1. alpha-cristobalite SiO$_2$ (101) surface carrying 4.9 × 10¹⁴ single silanols/cm², band of the O-H stretch of OH bonded to Si (one mode per cell) at the reacting site after the step O-HfBr3* + H → O-HfBr2* + HBr (earlier: HfBr4 binds at O-H and loses Br as HBr), cell covering 1.6 square nanometres: GGA-PBEsol (remark: the product may have lower forms) average length of the stretching bonds 0.972 angstrom